Computed values

| compound | theory | shortest bond from adsorbate Rh to surface Rh [Å] | shortest bond from adsorbate C to surface Rh [Å] | longest Rh-C bond length within the adsorbate [Å] | longest C-H bond length within the adsorbate [Å] | Rh-H bond length within the adsorbate [Å] | C-O bond length within the adsorbate [Å] |
|---|---|---|---|---|---|---|---|
| Rh(CH3)(CO)2 adsorbed on Rh(100) | rev-vdW-DF2 | 2.59 | 1.98 | 2.41 | 1.15 | 1.93 | 1.18 |